Calculated properties

## NbW2S5Te, neutral S vacancy (site 4 of 5) in a sheet, 27-atom cell
HSE06 results
mean density of states in a window of roughly ±0.4 eV centred on EF: 0.153 states/eV per atom

## Ba5Pt2In (Fmmm)
HSE06 results
mean density of states in a window of roughly ±0.4 eV centred on EF: 0.603 states/eV per atom